Calculated properties

Q: What does r2SCAN give for a neutral In vacancy in In₃AlP₄ (P4̄3m)?
A: The ΔM_tot per vacancy is 3 μ_B.

Q: What does r²SCAN+rVV10 give for the (010) face of In₄Se₃ (Pnnm)?
A: The ionisation energy is 5.13 eV.

Task: estimate the r2SCAN result for the (110) surface of Mg5Au4Ge (P4/mmm).
Answer: specific surface energy 0.84 J/m^2

Q: What does r²SCAN+D4 give for the (201) face of α-GeSe?
A: The specific surface energy is 0.31 J/m^2.

Task: estimate the LDA result for the (001) face of inverse spinel MgIn₂S₄ (Imma).
Answer: specific surface energy 0.74 J/m^2

Task: estimate the r2SCAN result for the (310) face of Nd₂Co₃Al₉ (Cmcm) (spin-restricted).
Answer: specific surface energy 1.61 J/m^2

Q: What does r2SCAN give for Zr₄TaN₄ (I4/m)?
A: The modulus of elasticity in shear is 143 GPa and the E is 359 GPa.

Task: estimate the HSE06, as a correction to r²SCAN+rVV10 result for the (110) face of Rb₂SnO₂S (Cmcm) (remark: about 0.6 eV less on a face of like energy).
Answer: ionization energy (HSE06) 4.25 eV and depth of the HSE06 conduction band minimum below the vacuum level 0.78 eV